r²SCAN shifted to the HSE06 gap gives Cs₄CdZnSn₂ [#12] a calculated absorption threshold measured from the band-gap energy of 0.12 eV, an optical absorption edge at 10 μm⁻¹ (direct transitions only) of 1.58 eV, a 589 nm absorption coefficient due to k-conserving transitions of 38 per μm and a photovoltaic efficiency limit of a 0.5 μm film from direct optical transitions of 23.8 %.
r²SCAN+rVV10 shifted to the HSE06 gap gives BaGeAs2 [C2/c] a calculated absorption threshold measured from the band-gap energy of 0.34 eV, an optical absorption edge at 10 μm⁻¹ (direct transitions only) of 2.05 eV, a 589 nm absorption coefficient due to k-conserving transitions of 14 per μm and a photovoltaic efficiency limit of a 0.5 μm film from direct optical transitions of 25.0 %.
r²SCAN shifted to the HSE06 gap+SOC gives KBiHgS₃ [#11] a calculated absorption threshold measured from the band-gap energy of 0.13 eV, an optical absorption edge at 10 μm⁻¹ (direct transitions only) of 2.55 eV, a 589 nm absorption coefficient due to k-conserving transitions of 2.5 per μm and a photovoltaic efficiency limit of a 0.5 μm film from direct optical transitions of 21.9 %.
r²SCAN+rVV10 shifted to the HSE06 gap predicts that Rb₂K₃AgP₂ [#194] has a calculated absorption threshold measured from the band-gap energy of 0.76 eV, an optical absorption edge at 10 μm⁻¹ (direct transitions only) of 2.13 eV, a 589 nm absorption coefficient due to k-conserving transitions of 8.6 per μm and a photovoltaic efficiency limit of a 0.5 μm film from direct optical transitions of 16.5 %.
r²SCAN+rVV10 shifted to the HSE06 gap gives RbCu3Se2 [P-3m1] a calculated absorption threshold measured from the band-gap energy of 0.27 eV, an optical absorption edge at 10 μm⁻¹ (direct transitions only) of 2.60 eV, a 589 nm absorption coefficient due to k-conserving transitions of 0.00 per μm and a photovoltaic efficiency limit of a 0.5 μm film from direct optical transitions of 10.0 %.
r²SCAN shifted to the HSE06 gap predicts that alpha-ZnP₂ has a calculated absorption threshold measured from the band-gap energy of 0.48 eV, an optical absorption edge at 10 μm⁻¹ (direct transitions only) of 3.02 eV, a 589 nm absorption coefficient due to k-conserving transitions of 0.00 per μm and a photovoltaic efficiency limit of a 0.5 μm film from direct optical transitions of 8.6 %.
r²SCAN+rVV10 shifted to the HSE06 gap predicts that TbH₂I [#166] (remark: 4f levels left out) has a calculated absorption threshold measured from the band-gap energy of 0.39 eV, an optical absorption edge at 10 μm⁻¹ (direct transitions only) of 2.66 eV, a 589 nm absorption coefficient due to k-conserving transitions of 0.00 per μm and a photovoltaic efficiency limit of a 0.5 μm film from direct optical transitions of 7.8 %.
r²SCAN+rVV10 shifted to the HSE06 gap predicts that AsPoBr [#156] has a calculated absorption threshold measured from the band-gap energy of 0.07 eV, an optical absorption edge at 10 μm⁻¹ (direct transitions only) of 1.54 eV, a 589 nm absorption coefficient due to k-conserving transitions of 36 per μm and a photovoltaic efficiency limit of a 0.5 μm film from direct optical transitions of 13.7 %.
r²SCAN+rVV10 shifted to the HSE06 gap gives C₁₄H₁₂ClCuN₂O₄ [#15] a calculated absorption threshold measured from the band-gap energy of 0.21 eV, an optical absorption edge at 10 μm⁻¹ (direct transitions only) of 3.23 eV, a 589 nm absorption coefficient due to k-conserving transitions of 0.00 per μm and a photovoltaic efficiency limit of a 0.5 μm film from direct optical transitions of 10.0 %.
r²SCAN shifted to the HSE06 gap gives BaSr3Pu2N6 [C2/m] a calculated absorption threshold measured from the band-gap energy of 0.02 eV, an optical absorption edge at 10 μm⁻¹ (direct transitions only) of 1.82 eV, a 589 nm absorption coefficient due to k-conserving transitions of 7.6 per μm and a photovoltaic efficiency limit of a 0.5 μm film from direct optical transitions of 31.0 %.
r²SCAN+rVV10 shifted to the HSE06 gap gives CsAu₂AsSe₄ [#23] a calculated absorption threshold measured from the band-gap energy of 0.49 eV, an optical absorption edge at 10 μm⁻¹ (direct transitions only) of 2.37 eV, a 589 nm absorption coefficient due to k-conserving transitions of 4.4 per μm and a photovoltaic efficiency limit of a 0.5 μm film from direct optical transitions of 19.3 %.
r²SCAN+rVV10 shifted to the HSE06 gap gives BaSb₂P [#12] a calculated absorption threshold measured from the band-gap energy of 0.92 eV, an optical absorption edge at 10 μm⁻¹ (direct transitions only) of 1.34 eV, a 589 nm absorption coefficient due to k-conserving transitions of 40 per μm and a photovoltaic efficiency limit of a 0.5 μm film from direct optical transitions of 2.0 %.
r²SCAN+U shifted to the HSE06 gap gives SnV₂(PO₄)₃ [#5] a calculated absorption threshold measured from the band-gap energy of 0.03 eV, an optical absorption edge at 10 μm⁻¹ (direct transitions only) of 2.22 eV, a 589 nm absorption coefficient due to k-conserving transitions of 6.1 per μm and a photovoltaic efficiency limit of a 0.5 μm film from direct optical transitions of 21.1 %.
r²SCAN+rVV10 shifted to the HSE06 gap gives Ba3PtS2 [Immm] a calculated absorption threshold measured from the band-gap energy of 0.03 eV, an optical absorption edge at 10 μm⁻¹ (direct transitions only) of 2.84 eV, a 589 nm absorption coefficient due to k-conserving transitions of 0.00 per μm and a photovoltaic efficiency limit of a 0.5 μm film from direct optical transitions of 10.8 %.
r²SCAN shifted to the HSE06 gap gives Cs₂AuF₆ [#12] a calculated absorption threshold measured from the band-gap energy of 0.06 eV, an optical absorption edge at 10 μm⁻¹ (direct transitions only) of 4.67 eV, a 589 nm absorption coefficient due to k-conserving transitions of 0.00 per μm and a photovoltaic efficiency limit of a 0.5 μm film from direct optical transitions of 3.1 %.
r²SCAN+rVV10 shifted to the HSE06 gap predicts that In₂TeSe [#187] has a calculated absorption threshold measured from the band-gap energy of 0.06 eV, an optical absorption edge at 10 μm⁻¹ (direct transitions only) of 2.88 eV, a 589 nm absorption coefficient due to k-conserving transitions of 3.3 per μm and a photovoltaic efficiency limit of a 0.5 μm film from direct optical transitions of 20.3 %.
r²SCAN shifted to the HSE06 gap gives CuInZrS₃ [#63] a calculated absorption threshold measured from the band-gap energy of 0.19 eV, an optical absorption edge at 10 μm⁻¹ (direct transitions only) of 2.32 eV, a 589 nm absorption coefficient due to k-conserving transitions of 6.9 per μm and a photovoltaic efficiency limit of a 0.5 μm film from direct optical transitions of 28.5 %.
r²SCAN+rVV10 shifted to the HSE06 gap predicts that CeYSe3 [Cmcm] has a calculated absorption threshold measured from the band-gap energy of 0.61 eV, an optical absorption edge at 10 μm⁻¹ (direct transitions only) of 3.49 eV, a 589 nm absorption coefficient due to k-conserving transitions of 2.8 per μm and a photovoltaic efficiency limit of a 0.5 μm film from direct optical transitions of 14.2 %.
r²SCAN+rVV10 shifted to the HSE06 gap gives Rb2Pb2S3 [C2/c] a calculated absorption threshold measured from the band-gap energy of 0.46 eV, an optical absorption edge at 10 μm⁻¹ (direct transitions only) of 3.09 eV, a 589 nm absorption coefficient due to k-conserving transitions of 0.00 per μm and a photovoltaic efficiency limit of a 0.5 μm film from direct optical transitions of 6.2 %.
r²SCAN+rVV10 shifted to the HSE06 gap gives CaY2Te4 [Cmcm] a calculated absorption threshold measured from the band-gap energy of 0.78 eV, an optical absorption edge at 10 μm⁻¹ (direct transitions only) of 2.46 eV, a 589 nm absorption coefficient due to k-conserving transitions of 3.0 per μm and a photovoltaic efficiency limit of a 0.5 μm film from direct optical transitions of 13.4 %.
r²SCAN+rVV10 shifted to the HSE06 gap predicts that Sr2PaScAs4 [P2/m] has a calculated absorption threshold measured from the band-gap energy of 0.15 eV, an optical absorption edge at 10 μm⁻¹ (direct transitions only) of 1.48 eV, a 589 nm absorption coefficient due to k-conserving transitions of 32 per μm and a photovoltaic efficiency limit of a 0.5 μm film from direct optical transitions of 22.0 %.
r²SCAN+rVV10 shifted to the HSE06 gap predicts that Rb₆Sn₅I₆F₁₀ [#12] has a calculated absorption threshold measured from the band-gap energy of 0.00 eV, an optical absorption edge at 10 μm⁻¹ (direct transitions only) of 2.16 eV, a 589 nm absorption coefficient due to k-conserving transitions of 0.00 per μm and a photovoltaic efficiency limit of a 0.5 μm film from direct optical transitions of 19.3 %.
r²SCAN+rVV10 shifted to the HSE06 gap predicts that Ba₅TeSe₄ [#71] has a calculated absorption threshold measured from the band-gap energy of 0.20 eV, an optical absorption edge at 10 μm⁻¹ (direct transitions only) of 3.16 eV, a 589 nm absorption coefficient due to k-conserving transitions of 0.00 per μm and a photovoltaic efficiency limit of a 0.5 μm film from direct optical transitions of 7.1 %.
r²SCAN+rVV10 shifted to the HSE06 gap gives Rb₂TlAlSb₂ [#72] a calculated absorption threshold measured from the band-gap energy of 0.81 eV, an optical absorption edge at 10 μm⁻¹ (direct transitions only) of 1.96 eV, a 589 nm absorption coefficient due to k-conserving transitions of 30 per μm and a photovoltaic efficiency limit of a 0.5 μm film from direct optical transitions of 4.8 %.
r²SCAN+U shifted to the HSE06 gap predicts that VSi2O6 [C2/c] has a calculated absorption threshold measured from the band-gap energy of 0.03 eV, an optical absorption edge at 10 μm⁻¹ (direct transitions only) of 4.48 eV, a 589 nm absorption coefficient due to k-conserving transitions of 0.00 per μm and a photovoltaic efficiency limit of a 0.5 μm film from direct optical transitions of 8.2 %.
r²SCAN+U+rVV10 shifted to the HSE06 gap gives CsMn2SnBr8 [P-3] a calculated absorption threshold measured from the band-gap energy of 0.84 eV, an optical absorption edge at 10 μm⁻¹ (direct transitions only) of 2.00 eV, a 589 nm absorption coefficient due to k-conserving transitions of 8.3 per μm and a photovoltaic efficiency limit of a 0.5 μm film from direct optical transitions of 9.3 %.
r²SCAN+rVV10 shifted to the HSE06 gap gives Sr₂MgBi₂ [#36] a calculated absorption threshold measured from the band-gap energy of 0.12 eV, an optical absorption edge at 10 μm⁻¹ (direct transitions only) of 1.98 eV, a 589 nm absorption coefficient due to k-conserving transitions of 13 per μm and a photovoltaic efficiency limit of a 0.5 μm film from direct optical transitions of 28.2 %.
r²SCAN+U shifted to the HSE06 gap gives CaCo₂(P₂O₇)₂ [#1] a calculated absorption threshold measured from the band-gap energy of 0.00 eV, an optical absorption edge at 10 μm⁻¹ (direct transitions only) of 2.56 eV, a 589 nm absorption coefficient due to k-conserving transitions of 0.00 per μm and a photovoltaic efficiency limit of a 0.5 μm film from direct optical transitions of 12.3 %.
r²SCAN+U shifted to the HSE06 gap gives NaMnVCl₆ [#163] a calculated absorption threshold measured from the band-gap energy of 0.17 eV, an optical absorption edge at 10 μm⁻¹ (direct transitions only) of 3.73 eV, a 589 nm absorption coefficient due to k-conserving transitions of 0.00 per μm and a photovoltaic efficiency limit of a 0.5 μm film from direct optical transitions of 7.4 %.
r²SCAN+rVV10 shifted to the HSE06 gap predicts that Ba₂Sr₄N₃I₃ [#164] has a calculated absorption threshold measured from the band-gap energy of 0.80 eV, an optical absorption edge at 10 μm⁻¹ (direct transitions only) of 3.12 eV, a 589 nm absorption coefficient due to k-conserving transitions of 0.27 per μm and a photovoltaic efficiency limit of a 0.5 μm film from direct optical transitions of 10.3 %.
r²SCAN+U shifted to the HSE06 gap predicts that V₂O₂(AsO₄) [#19] has a calculated absorption threshold measured from the band-gap energy of 0.12 eV, an optical absorption edge at 10 μm⁻¹ (direct transitions only) of 2.95 eV, a 589 nm absorption coefficient due to k-conserving transitions of 0.00 per μm and a photovoltaic efficiency limit of a 0.5 μm film from direct optical transitions of 13.2 %.
r²SCAN+rVV10 shifted to the HSE06 gap predicts that CdSeCl [#10] has a calculated absorption threshold measured from the band-gap energy of 0.34 eV, an optical absorption edge at 10 μm⁻¹ (direct transitions only) of 3.00 eV, a 589 nm absorption coefficient due to k-conserving transitions of 0.00 per μm and a photovoltaic efficiency limit of a 0.5 μm film from direct optical transitions of 10.0 %.